## bare ruthenium (0001) substrate compared with AlN(0001) whose uppermost Al sites are 75% NH2-capped and 25% NH3-capped, initial uptake of tricarbonyl(trimethylenemethane)ruthenium after the inhibitor acetylacetone (enol) (100 Pa; a full layer wherever it stays), precursor at 10 Pa
transition-state theory on r2SCAN+rVV10 (no better than guessing on published processes) results
remark: this method missed its lab check on sticking probabilities; first steps on ideal surfaces, not a film's selectivity; this approach missed its lab check on selectivity; uptake on AlN may be too low; uptake on Ru(0001) is rough
log10 of the Ru(0001)/AlN uptake rate ratio at 150 °C: 11.9
log10 of the Ru(0001)/AlN uptake rate ratio at 250 °C: 9.4
log10 of the Ru(0001)/AlN uptake rate ratio at 350 °C: 7.7